Computed values

1. ordered In₀.₃₇₅Al₀.₆₂₅P (R3m), neutral P vacancy defect (Vac(P)) (site 3 of 8), 48-atom cell: DFT (LDA) (remark: doubtful: the moment doesn't fit the electron count, so bands are partly filled on this k-mesh) total magnetic moment per cell 0.741 μB, largest on-site spin moment 0.171 μB
2. K2VBr6 (Fm-3m), neutral K vacancy, 36-atom cell: hybrid DFT (HSE06) total magnetic moment per cell 3.159 μB, largest on-site spin moment 1.113 μB
3. Pb₅Cd₂Se₂Te₅ (Cm), Sb on the Te site (Sb(Te)) (site 4 of 5), 1 in 15: DFT (r2SCAN) (remark: doubtful: the moment doesn't fit the electron count, so bands are partly filled on this k-mesh) total magnetic moment per cell 0.556 μB, largest on-site spin moment 0.104 μB
4. Sb4Te3 (R-3m), Fe substituting for Sb (site 2 of 4), 1 in 32: LDA+U (remark: doubtful: the moment doesn't fit the electron count, so bands are partly filled on this k-mesh) total magnetic moment per cell 4.701 μB, largest on-site spin moment 3.605 μB